La2AlSi2 (Immm), on the lattice of La2InSi2 by DFT-r2SCAN -> density of states within about 0.2 eV of the Fermi energy 0.669 states/eV per atom, direction-averaged Drude plasma frequency 3.362 eV, ρ0λ averaged over transport directions 18.82 10⁻¹⁶ Ω m²
SrAg₂PbS₄ (#121) by DFT-r2SCAN -> formation energy per atom -0.75 eV atom⁻¹
Ge₂BiInTe₅ (#8) by DFT-HSE06 -> calculated electronic band gap 0.58 eV
HfRuCuSi₂ (#119) by DFT-PBEsol -> atomic volume 14.4 Å³ per atom
Ca₃P₂O₈ (#12) by DFT-r2SCAN -> calculated electronic band gap 6.30 eV
O1-NiO₂, +3.6% [11̄00]/[0001] shear strain by DSH -> calculated electronic band gap 3.20 eV
NbTiCN (#160), at p = 7.5 GPa by r2SCAN+SOC -> density of states within about 0.2 eV of the Fermi energy 0.330 states/eV per atom
Mn (R-3m) by DFT (LDA) -> density of states within about 0.2 eV of the Fermi energy 1.365 states/eV per atom, mean magnitude of the group velocity on the Fermi surface 3.073 10⁵ m/s
ScCu₂InO₄ (#164) by rev-vdW-DF2 -> atomic volume 13.4 Å³ per atom
Si3CO8 (C2) by DFT-PBEsol -> average distance between Si and its 4 nearest neighbours 1.628 angstrom, average distance between C and its 4 nearest neighbours 1.391 angstrom
SnGeC (F222) by DFT-HSE06 -> density of states within about 0.4 eV of the Fermi energy 0.275 states/eV per atom
AuF₂ (#64), -1% strain applied along the [001] axis by HISS -> density of states within about 0.2 eV of the Fermi energy 0.320 states/eV per atom
MgHgMo₂N₄ (#164) by DFT-r2SCAN -> atomic volume 11.7 Å³ per atom
antiperovskite Ti₃AlC by DFT (LDA) -> formation energy per atom -0.65 eV atom⁻¹
Zn₄CdS₂Te₃ (#8) by DFT-r2SCAN -> formation energy per atom -0.68 eV atom⁻¹
BaGd2O3 (C2/m) by DFT-HSE06 -> formation energy per atom -2.71 eV atom⁻¹
NaSr₂AcTe₂Se₂ (#10) by DFT-PBEsol -> electron band mass 0.41 m₀
LaSc₃InN₅ (#44) by DFT-HSE06 -> formation energy per atom -1.35 eV atom⁻¹
MgCd4Hg3S8 (P3m1) by PET-MAD-S 1.6+D3(BJ) (machine-learned potential) -> B0 60 GPa
Zr₂MoWGe₄Si₄ (#21) by DFT-PBEsol -> lowest zone-center optical phonon frequency (negative if imaginary) 73.30 cm^-1
Ca₄MgZnO₆ (#12) by DFT-r2SCAN -> max. Γ phonon freq. (computed cell) 545.3 cm^-1, E_mix (ref. Ca₂ZnO₃ and Ca₂MgO₃, both P3̄m1) -0.024 meV per atom
Na₂TeBr₄I₂ (#12) by PET-OMAD-S+D3(BJ) (machine-learned potential) -> polycrystalline shear modulus in the Voigt-Reuss-Hill approximation 6.81 GPa, Young's modulus E in the Hill approximation 18.43 GPa, Hill-averaged Poisson ratio 0.353, vL (polycrystal) 2.577 km/s, transverse acoustic velocity vT in polycrystalline form 1.228 km/s, Debye temperature derived from elastic moduli 131.6 K
Mg₂Pd₃Si (#166) by DFT-HSE06 -> atomic volume 16.0 Å³ per atom
CsAuS (#63) by DD-RSH-CAM -> calculated minimum direct band gap 3.902 eV
Ra₂AsI (#166), -1% strain applied along the [112̄0] axis by DFT-HSE06 -> calculated minimum direct band gap 1.922 eV
HfPdAgAl (#216) by DFT-r2SCAN -> atomic volume 16.9 Å³ per atom
BeZnSe₂ (#122) by DFT-HSE06 -> calculated electronic band gap 3.61 eV
Te4Sb3AsCl4 (Cm) by DFT (LDA) -> calculated minimum direct band gap 0.689 eV
Pd₉AlIn₂ (#71), (001) biaxial strain, ε = +1.6% by TM -> calculated electronic band gap 0.00 eV
Pb₃ZnS₂Se₂ (#160) by DFT-HSE06 -> lowest zone-center optical phonon frequency (negative if imaginary) -30.36 cm^-1
In₂Ga₂PSb₃ (#8), at p = 6 GPa by DFT-r2SCAN -> lattice parameter a 14.05 angstrom, lattice parameter b 4.239 angstrom, cell length c 7.343 angstrom, ρ 5.901 g/cm3, average nearest-neighbor distance 2.491 angstrom, shortest Ga nearest-neighbour distance 2.308 angstrom
Pb4SnS3Se2 (Imm2), -1% biaxial strain in the (100) plane by DFT-r2SCAN -> lowest zone-center optical phonon frequency (negative if imaginary) -115.4 cm^-1